We ran r2SCAN+rVV10 on a film of SrNbO3(100) [Pnma] on CdCN2(11-20) [R-3m] and found that its shortest distance across is 2.10 Å and its interface dipole is -1.28 eV.
When crystalline Ti3AlC4 deposited on amorphous ZrO2, with 4.5 interfacial O atoms per nm² is calculated with DFT (r2SCAN) (remark: a learned potential made the glass), the work function of the parted electrode is 5.125 eV.
When Cs2S3(110) [Cmc2_1] grown on Ba3P14(011) [P2_1/c] is calculated with r2SCAN+rVV10 with HSE06 band edges, the valence offset (film less substrate) is 0.50 eV and the conduction offset (film less substrate) is 0.49 eV.
When VPt on InP(001) is calculated with DFT (r2SCAN), the interface energy is 0.63 J/m².
We ran r2SCAN+rVV10 on a film of CoSi2(110) [Fm-3m] on VS4(010) [C2/c] and found that its shortest distance across is 2.07 Å and its interface dipole is 0.33 eV.
We ran r2SCAN+rVV10 on a film of WN(0001) [P-6m2] on Ag2O3(010) [Fdd2] (remark: this method failed a lab check: work of separation) and found that its work of separation is 9.02 J/m².
We ran r2SCAN+rVV10 on a film of RuO2(101) [P4_2/mnm] on BaWO4(101) [I4_1/a] (remark: this method failed a lab check: work of separation) and found that its work of separation is 0.71 J/m².
We ran r2SCAN+rVV10 on Sr(111)/B-ended ReB2(0001) and found that its work of separation is 2.37 J/m², its work of adhesion (at most twice the metal's surface energy) is 0.86 J/m², its contact angle is 0 degrees and its spacing is 2.22 Å.